Compound	Symmetry	System	Theory	Remark	Result	experimental value
TiSTe	P-3m1	-	rVV10	-	volume 23.3 Å³ per atom	-
Sn2Cs2O3	R-3m	-	DFT-LDA	-	elastic Debye temperature 223.6 K	-
AlN	P42/mnm	-2% biaxial strain in the (110) plane	B3PW91	-	calculated band gap 5.79 eV	unstrained AlN (hexagonal, P63mc): band gap = 6.28 eV (0 K)
scheelite-type WSrO4	-	ε_[110] = -1.5%, uniaxial	DFT (PBEsol)	-	energy relative to the unstrained cell 1.037 meV/atom; uniaxial stress, positive in tension -1.522 GPa	-
B4AsP3	P63mc	-	r2SCAN+D3(BJ)	doubtful: it includes the strain energy of another functional's geometry	energy of mixing from BP and BAs in the P63mc structure 6.179 meV/atom	-
La2MgSiO6	I4/m	ε_biax = -2.4% in the (001) plane	hybrid DFT (HSE06)	-	volume 10.6 Å³ per atom	-
ordered Bi2Se0.5Te2.5	R-3m	ε_[1-100] = -0.8%, uniaxial	rVV10	-	calculated band gap 0.18 eV	-
Ti2AlSi	P4/mmm	-	HSE12	-	lowest optical phonon at the zone centre (negative if imaginary) 265.6 cm⁻¹	-